- ZrTiMoCu (F-43m), neutral Cu-on-Zr antisite, 32-atom cell, from the pure elements: DFT-PBEsol E_form 1.3 eV
- trigonal TiSn₃S₈ (P3m1), neutral antisite S on the Sn sublattice (site 3 of 3), 48-atom supercell, referenced to the pure elements: HSE06+D3(BJ) (remark: doubtful: it includes the strain energy of another functional's geometry) E_form 3.6 eV
- cubic Mg₃Gd (Fm-3m), neutral vacancy on the Mg sublattice (next to 4 Gd and 4 Mg), supercell of 32 atoms, under magnesium-rich conditions: MACE-MPA-0 (machine-learned potential) (remark: not the ground state) E_form 0.8 eV
- tetragonal ScNi₂Zn (P4/mmm), neutral vacancy on the Sc sublattice, 32-atom supercell, referenced to the pure elements: OFR2 (remark: doubtful: it includes the strain energy of another functional's geometry) E_form 3.4 eV